The (110) facet of Cr3Pd7 in C2/m, #12 (14.9 Å thick) was studied in PET-OMat-S (machine-learned potential) (remark: not the ground state), where its surface energy γ equals 1.81 J/m2.

Within DFT-r2SCAN, the (010) facet of AgCd2GaSe4 in Cm, #8 (4.2 Å thick) is found to have a surface energy γ of 0.25 J/m2.

Within HSEsol, the (11-20) surface of GdTlSe2 in R-3m (8.3 Å film) (remark: doubtful: it includes the strain energy of another functional's geometry) is found to have a surface energy γ of 0.62 J/m2.

The (100) surface of ScHfSn in P4/nmm (12.5 Å film) was studied in r²SCAN+SOC (remark: doubtful: it includes the strain energy of another functional's geometry), where its surface energy γ equals 1.66 J/m2.

Within r²SCAN+D4, the (010) facet of LuBiO4 in C2/c, #15 (5.5 Å thick) is found to have a surface energy γ of 1.54 J/m2.

Within DFT-r2SCAN, the (010) surface of BaIn2Ga in Amm2 (10.1 Å film) is found to have a surface energy γ of 0.48 J/m2.

Within BEEF-vdW, the (11-20) facet of HfZrCN in P3m1, #156 (6.4 Å thick) (remark: doubtful: it includes the strain energy of another functional's geometry) is found to have a surface energy γ of 2.80 J/m2.

Within PET-MAD-S 1.6+D3(BJ) (machine-learned potential), the (110) facet of SrHN in I4mm, #107 (13.2 Å thick) is found to have a surface energy γ of 0.34 J/m2.

The (100) facet of EuGa2Al2 in I4/mmm, #139 (4.2 Å thick) was studied in DFT-r2SCAN, where its surface energy γ equals 1.04 J/m2.

The (110) facet of Pb6S5Te in P2/m, #10 (3.7 Å thick) was studied in DFT (LDA), where its surface energy γ equals 0.62 J/m2.

Within EAM (force field), the (001) facet of Al (6.0 Å thick) is found to have a surface energy γ of 0.94 J/m2. In experiments on Al (Fm-3m), the mean surface energy is 1.08 J/m² (polycrystal).

Within r²SCAN+rVV10+SOC, the (101) facet of AgCu2Al2 in P4/mbm, #127 (10.3 Å thick) (remark: doubtful: it includes the strain energy of another functional's geometry) is found to have a surface energy γ of 1.48 J/m2.

Within WC, the (100) facet of K3F2Br in Immm, #71 (6.4 Å thick) is found to have a surface energy γ of 0.35 J/m2.

Within r²SCAN+SOC, the (101) facet of tetragonal U3Si (9.7 Å thick) (remark: doubtful: it includes the strain energy of another functional's geometry) is found to have a surface energy γ of 1.80 J/m2.

Within DFT-r2SCAN, the (001) facet of Cu4MnTe4 in I-42m, #121 (5.9 Å thick) (remark: doubtful: it includes the strain energy of another functional's geometry) is found to have a surface energy γ of 0.53 J/m2.

The (001) facet of TaRh2 in Cmcm, #63 (9.7 Å thick) was studied in DFT-HSE06 (remark: doubtful: it includes the strain energy of another functional's geometry), where its surface energy γ equals 2.65 J/m2.

The (100) facet of Fe3Al in I4/mmm, #139 (10.0 Å thick) was studied in EAM (force field), where its surface energy γ equals 1.48 J/m2.

Within DFT-PBEsol, the (110) facet of ScNi2Sb in Fm-3m, #225 (8.7 Å thick) is found to have a surface energy γ of 1.23 J/m2.

Within optB88-vdW, the (100) facet of Ta3W2Mo in P2/m, #10 (8.4 Å thick) (remark: doubtful: it includes the strain energy of another functional's geometry) is found to have a surface energy γ of 3.37 J/m2.

Within DFT-PBEsol, the (010) surface of Sn6SSe5 in C2/m (6.3 Å film) is found to have a surface energy γ of 0.53 J/m2.

The (001) facet of IrPTe in P21/c, #14 (12.1 Å thick) was studied in N12-SX (remark: doubtful: it includes the strain energy of another functional's geometry), where its surface energy γ equals 1.18 J/m2.

Within PET-MAD-S 1.6 (machine-learned potential), the (11-20) facet of Sc2NS in P63/mmc, #194 (8.3 Å thick) is found to have a surface energy γ of 1.76 J/m2.

The (101) facet of Cs2TeCl4Br2 in I4/mmm, #139 (12.2 Å thick) was studied in SevenNet-l3i5 (machine-learned potential), where its surface energy γ equals 0.02 J/m2.

The (110) facet of Bi2Si2O7 in C2/m, #12 (16.7 Å thick) was studied in DFT-r2SCAN, where its surface energy γ equals 0.64 J/m2.